Formula; Symmetry; Case; Method; Remark; Result
GdNb2O8Y; I-4m2, No. 119; -; SevenNet-0 (machine-learned potential); -; formation enthalpy -3.03 eV/atom
Hf2TiC2; C2/m; -; PET-OMat-S (machine-learned potential); -; incompressibility 172 GPa
AlBaGa; P-6m2, No. 187; (11-20) surface, 13.3 Å thick film; r²SCAN+D3(BJ)-ATM; -; surface energy 0.99 J m⁻²
MoReS3Se; Cm, No. 8; neutral vacant S site (site 3 of 6), simulation box of 24 atoms; HSE06+D3(BJ); -; N(E) within ~0.4 eV of EF 0.273 states/eV per atom
Sb6Se4Te5; C2/m; sheet, 2 layers; rVV10; -; cleavage energy Ecl 0.40 J m⁻²
Co4FeNi4; I4/mmm, No. 139; (001) surface, 3.5 Å thick film; HSE; -; calculated band gap Eg 0.00 eV
Al2GaInN4; I-42m, No. 121; neutral vacant Al site, 32-atom supercell, referenced to the pure elements; GGA-PBEsol; -; ΔEf 8.96 eV
Fe2MnNi2; P4/mmm, No. 123; -; DFT-LDA; doubtful; "N(E) within ~0.4 eV of EF 1.264 states/eV per atom; spin polarization near the Fermi level -17.36 %; maximum spin magnetic moment on a single atom 2.930 Bohr magnetons"